Computed values

A surface Hf atom (bonded to 5 F and 3 O; 2.0 Å below the adsorbate-free surface's top heavy atom) beside intact adsorbed SiMe3(OMe) on fluorinated (-111) facet of m-HfO2 (θ_F = 18.3 nm⁻²) (adsorbed at an areal density of 0.76/nm²) was studied in HSE06 ΔSCF on r2SCAN+rVV10 geometries (remark: its lab check passed, but had no case like this; the surface is metastable, as it has a lower form; a bond of the surface opens; less sure for a transition metal in a compound), where its ΔEB(Hf 4f7/2) relative to the substrate line equals 0.81 eV.